Simulation summary

1. hexagonal Ta$_{5}$VN$_{6}$ (tantalum vanadium nitride) in P$\bar{6}$, No. 174: HSE06 hybrid DFT calculated energy band gap 0.00 eV